r²SCAN run on CdZnSeTe [Pmm2], In dopant on a Cd site (InCd), 25% In-doped finished: lattice parameter a = 4.288 angstrom, lattice constant b = 4.393 angstrom, c = 6.210 angstrom, average bond length at the dopant site (4 nearest neighbors) = 2.813 angstrom, ΔV/V (per-atom volumes) = 2.075 %
r²SCAN run on cobaltite (CoAsS), (010) surface, thickness t = 5.5 Å finished: EA = 4.65 eV
rMS-RPBEl run on L21 TiMn2Al, In dopant on an Al site (InAl), 1 out of 8 (remark: doubtful: it includes the strain energy of another functional's geometry) finished: energy of substitution = 1.30 eV
SevenNet-0 (machine-learned potential) run on CrAlF6 [R-3] finished: VRH shear modulus G = 45.90 GPa, aggregate Young's modulus Y (VRH) = 97.99 GPa, elastic stiffness constant C11 = 86.98 GPa, elastic stiffness constant C12 = -21.04 GPa, elastic stiffness constant C13 = 30.44 GPa, elastic stiffness constant C33 = 129.8 GPa
HSE06 run on Ba2AlTe4 [P21/m], I dopant on a Te site (ITe) (site 1 of 3), 1 out of 16 (remark: doubtful: this method may have relaxed the cell to another structure than the given one) finished: average DOS within approximately ±0.4 eV of the Fermi level = 0.086 states/eV per atom
PBEsol run on La2Ir4GeAs3 [P-4m2], Ga dopant on a Ge site (GaGe), 1 out of 4 finished: energy of substitution = 0.13 eV
r²SCAN run on V5Si [Cmmm] finished: average DOS within approximately ±0.2 eV of the Fermi level = 0.839 states/eV per atom
r²SCAN run on Ti2GaC [R3m], Al dopant on a Ga site (AlGa), 25% Al-doped finished: lattice parameter a = 3.057 angstrom, c = 20.31 angstrom, average bond length at the dopant site (13 nearest neighbors) = 2.991 angstrom, ΔV/V (per-atom volumes) = 0.418 %
PBEsol run on Co5GeSi4 [P4/m], (110) surface, 13.6 Å film finished: work function φ = 4.65 eV
r2SCAN+SOC run on Ca3Sn [P63/mmc], (10-10) surface, thickness t = 12.3 Å finished: work function φ = 2.94 eV
optB88-vdW run on BaAgI3 [C2/m] finished: mh* (harmonic average over directions) = 0.661 m_e
LDA run on Sr3CoC3P3 [P63/m] finished: calculated energy gap = 0.28 eV
PBEsol run on Sn3GeSi8 [P3m1], neutral Si-site vacancy (VSi) (site 3 of 8), 48-atom supercell, referenced to the pure elements (remark: doubtful) finished: ΔEf = 0.88 eV
LDA run on BaPdGa [P213], (110) surface, thickness t = 9.6 Å finished: calculated energy gap = 0.00 eV
r2SCAN+rVV10 run on HfCoSi3 [Cmmm], (100) surface, 3.8 Å film finished: average DOS within approximately ±0.2 eV of the Fermi level = 0.783 states/eV per atom
HSE06 run on Cs4La4Bi4SeS [Cmmm] (remark: doubtful: it includes the strain energy of another functional's geometry) finished: E_f = -1.19 eV/atom